Computed values

[rev-vdW-DF2] alpha-N (space group Pa-3) (remark: doubtful): direction-averaged hole mass mh (harmonic mean) = 7.371 m0
[BLYP] high tridymite (SiO2) (remark: doubtful): direction-averaged hole mass mh (harmonic mean) = 1.501 m0
[LDA] GeIBr2 (space group C2/m), P = 3 GPa: direction-averaged hole mass mh (harmonic mean) = 1.656 m0
[PBEsol] Ga2O3 (space group Pbcn) (remark: doubtful): direction-averaged hole mass mh (harmonic mean) = 2.042 m0
[mBJ] AlInSi2S6 (space group P312): direction-averaged hole mass mh (harmonic mean) = 2.501 m0
[mTASK] cubic NaTaO3 (space group Pm-3m) (remark: doubtful): direction-averaged hole mass mh (harmonic mean) = 1.536 m0
[OFR2] NaLiHfF6 (space group P312) (remark: doubtful): direction-averaged hole mass mh (harmonic mean) = 2.414 m0
[MS2] Ba2TlPCl2 (space group P-6m2), +4.5% biaxial strain parallel to (0001), zero out-of-plane strain (remark: doubtful): direction-averaged hole mass mh (harmonic mean) = 3.907 m0
[rSCAN] GaAlSTeSe (space group P1), ε_biax = -0.5% in the (100) plane: direction-averaged hole mass mh (harmonic mean) = 0.666 m0, strain-induced change in total energy = 0.450 meV atom⁻¹, mean biaxial stress (tension positive) = -0.400 GPa
[r2SCAN+rVV10] lead cadmium selenide Pb3CdSe4 (space group Amm2): direction-averaged hole mass mh (harmonic mean) = 0.199 m0
[optB86b-vdW] C6H8N2O2 (space group P21/c), at 4 GPa: direction-averaged hole mass mh (harmonic mean) = 2.038 m0
[GAM] B3AlNP3 (space group Amm2): direction-averaged hole mass mh (harmonic mean) = 0.316 m0
[LDA] rubidium zirconium titanium arsenide Rb4ZrTiAs4 (space group I222): direction-averaged hole mass mh (harmonic mean) = 0.308 m0
[LDA] Ca2TeCl2 (space group P-3m1): direction-averaged hole mass mh (harmonic mean) = 0.562 m0, G_Hill = 20.84 GPa, Young's modulus (Voigt–Reuss–Hill average) = 54.63 GPa, elastic constant C11 = 69.29 GPa, elastic constant C12 = 35.31 GPa
[r2SCAN] magnesium boride MgB4 (space group Pnma), ε_biax = +3.6% in the (001) plane (remark: doubtful: the gap is so narrow that the bands may be inverted): direction-averaged hole mass mh (harmonic mean) = 0.118 m0
[PBEsol] Be2BO3H (space group R-3c), ε_biax = +1.5% in the (0001) plane: direction-averaged hole mass mh (harmonic mean) = 1.462 m0, strain-induced change in total energy = 5.108 meV atom⁻¹, mean biaxial stress (tension positive) = 5.856 GPa
[LDA] HfSn3SSe7 (space group P3m1): direction-averaged hole mass mh (harmonic mean) = 0.243 m0
[PBEsol] aluminum gallium selenide AlGaSe3 (space group Pmm2): direction-averaged hole mass mh (harmonic mean) = 0.673 m0
[r2SCAN] magnesium yttrium manganese sulfide Mg2Y2MnS6 (space group C2/m) (remark: doubtful): direction-averaged hole mass mh (harmonic mean) = 2.608 m0
[WC] Pb2ZnS2Se (space group Cmc21), -1.5% biaxial strain in the (001) plane: direction-averaged hole mass mh (harmonic mean) = 0.700 m0
[r2SCAN] zirconium titanium palladium silicide ZrTiPd2Si2 (space group R3m), ε_biax = +2.4% in the (11-20) plane: direction-averaged hole mass mh (harmonic mean) = 0.668 m0, median photon energy hν for optical transitions = 2.737 eV, strain-induced change in total energy = 15.64 meV atom⁻¹, mean biaxial stress (tension positive) = 5.767 GPa
[vdW-DF] potassium thallium oxide KTlO (space group C2/m): direction-averaged hole mass mh (harmonic mean) = 1.987 m0
[PBEsol] SrZn2O3 (space group Immm): direction-averaged hole mass mh (harmonic mean) = 1.006 m0, G_Hill = 56.98 GPa, Young's modulus (Voigt–Reuss–Hill average) = 149.2 GPa, polycrystalline Poisson's ratio ν (Hill average) = 0.309, speed of sound (longitudinal, polycrystalline) = 5.861 km/s
[r2SCAN] In3AsS3 (space group Cm) (remark: doubtful): direction-averaged hole mass mh (harmonic mean) = 0.699 m0